Calculations on Ti3La on amorphous Al2O3 with r2SCAN with HSE06 band edges (remark: a learned potential made the glass; doubtful) yield a φ$_{Bp}$ of 4.90 eV.
Calculations on Zr3Al on amorphous Al2O3 with r2SCAN with HSE06 band edges (remark: a learned potential made the glass; doubtful) yield a φ$_{Bp}$ of 4.75 eV.
Calculations on a-Al$_{2}$O$_{3}$ covered by Pt$_{3}$Ni with r2SCAN with HSE06 band edges (remark: a learned potential made the glass; doubtful) yield a φ$_{Bp}$ of 3.26 eV.
Calculations on a-ZrO$_{2}$ covered by AlAu with r2SCAN with HSE06 band edges (remark: a learned potential made the glass; doubtful) yield a φ$_{Bp}$ of 4.02 eV.